Computed values

Within r²SCAN+rVV10, N-covered Ru(10-10) at a coverage of 13.1 N atoms/nm², starting from the clean surface (0.92 nm² cell) (remark: a rebuilt layer, which a real surface needn't reach; from a provisional projection; r2SCAN+rVV10's magnetism here may be an artefact) is found to have a mean ICOHP of the intact back bonds to Ru before the modification (lifted surface Ru bonded to 3 N of the added atoms) of -1.76 eV and a mean ICOHP of the intact back bonds to Ru after the modification (lifted surface Ru bonded to 3 N of the added atoms) of -1.00 eV.